Calculated properties

According to r2SCAN+rVV10, the (13-3) surface of LuCs3I6 in C2 (remark: perhaps lowered by a distortion) has a surface energy of 0.17 J m⁻².
At the r2SCAN+U level, calcite-type manganese carbonate (temperature: 300) shows a four-phonon contribution to the total scattering rate of heat-carrying phonons at 300 K (BTE, r2SCAN+U) of 10.4 % and a thermal-conductivity-weighted median phonon mean free path Λ_50 at 300 K (Boltzmann transport, r2SCAN with Hubbard U) of 14.6 nm.
At the r2SCANh level, Ta2Ba4O9 in P-62m shows a formation energy of -3.22 eV/atom.
At the r2SCAN level, LiMg3Pb2 in Ibam shows a net magnetic moment μ of 0.00 μB/atom.
According to r2SCAN+rVV10, Sn3S in Pmm2 has a formation energy of -0.16 eV/atom.
According to r2SCAN, Fe4Nb4Si7 in I4/mmm has a shear modulus of elasticity of 128 GPa and a Young's modulus of 315 GPa.
At the r2SCAN, harmonic level, Sn2CuSb3 in Cc shows a maximum phonon frequency (r2SCAN) of 207 cm-1, a lowest cell-doubling phonon frequency (r2SCAN, negative if imaginary) of 30 cm-1, a band-edge frequency ratio f_upper/f_lower of the first phononic bandgap calculated with r2SCAN (1 if no gap exists) of 1, an RMS displacement of Sn along one axis at 0 K (r2SCAN) of 0.0411 Å, a Sn phonon band center from r2SCAN of 120 cm-1 and a Sn-sublattice mean force constant at the r2SCAN level of 124 N/m.
At the DD-RSH-CAM level, AlNdSrO4 in I4mm (remark: 4f levels left out) shows a calculated excess of the smallest direct bandgap over the fundamental bandgap at the DD-RSH-CAM level of 0.27 eV.
According to r2SCAN, CaLaMgTaO6 in P21 (temperature: 300) has a phonon thermal conductivity along the c axis at 300 K from r2SCAN Boltzmann transport calculations of 3.47 W/(m·K).
According to PBEsol, RbPO2F2 (rubidium difluorophosphate) in Pnma has a shear modulus of elasticity of 6 GPa and a Young's modulus of 16 GPa.
Measurements on Hg2GeSe4 (I-4) find a density of 7.2 g/cm³ (tetragonal, low-temperature modification, calculated from X-ray cell). According to r2SCAN+rVV10, Hg2GeSe4 in I-4 has a density of 7.10 g/cc, a ΔE vs. competing phases of -13 meV atom⁻¹ and an E_coh of 2.62 eV/atom.
According to r2SCAN, CdBeGe2As4 in I-4 has a net magnetic moment μ of 0.00 μB/atom.